Calculated properties

HSE06 gives Au$_5$Ga$_2$Ge$_2$(100) (space group #12) (10.7 Å thick film) (remark: doubtful) an electron work function of 4.52 eV.
LDA gives LaYRu4 (space group F-43m) a near-Fermi-level density of states (DOS, window half-width ≈ 0.4 eV) of 1.429 states/eV per atom.
r2SCAN gives I substituting for Se in RuAsSe (space group P21/c) (1 in 12) a cell length a of 6.143 angstrom, a unit cell dimension b of 6.104 angstrom, a cell parameter along the c axis of 6.200 angstrom, a mean dopant–neighbour distance over the 4 closest atoms of 2.601 angstrom and a relative change in volume per atom of 1.674 %.
PBEsol gives a Ga$_\text{Al}$ center in CaScAu$_4$Al$_2$ (space group #166) (substitution level 1/8) a substitutional energy of 0.27 eV.